Calculated properties

* trigonal Cs1 F6 K1 Zr1 (P312, No. 149), biaxially strained by -4.5% in the (10-10) plane: DFT-HSE06 calculated Eg^dir 8.910 eV
* hexagonal F1 H4 N1 (P63mc, No. 186), external pressure of 3 GPa: TPSSh calculated Eg^dir 8.029 eV
* CsZnP (P-6m2): DFT-HSE06 calculated Eg^dir 1.530 eV, mh* (harmonic average over directions) 0.268 m₀, Voigt–Reuss–Hill shear modulus 24.42 GPa, E_VRH 59.71 GPa, C11 96.37 GPa, C12 26.98 GPa
* HgZnSSe (R3m), -1% biaxial strain in the (0001) plane: DFT-HSE06 calculated Eg^dir 0.628 eV
* NaCaAsO4 (I-4): r2SCAN0 calculated Eg^dir 6.479 eV
* tetragonal Be1 Mg1 O4 Zn2 (I-42m, No. 121): DFT-HSE06 calculated Eg^dir 3.964 eV
* Pb4CdSTe4 (R-3m), +1.6% biaxial strain in the (0001) plane, other dimensions held: MS-PBEl calculated Eg^dir 0.762 eV
* Bi4Se4Br3Cl (Cm): r2SCAN+rVV10 calculated Eg^dir 1.587 eV
* monoclinic Al1 Ga1 N4 Sc2 (C2/m, No. 12), biaxially strained by -1.2% in the (001) plane: DD-r2SCANH calculated Eg^dir 3.062 eV
* trigonal Al2 Bi3 In2 P1 (P3m1, No. 156), lattice fixed to that of In2Al2PSb3: CAM-B3LYP calculated Eg^dir 1.691 eV
* tetragonal Cd1 S3 Zn2 (I-4m2, No. 119), +3% biaxial strain in (001), no Poisson relaxation: MN12-L calculated Eg^dir 1.810 eV
* tetragonal Cu1 Ga2 Li1 Se4 (I-42m, No. 121): DFT-HSE06 calculated Eg^dir 1.600 eV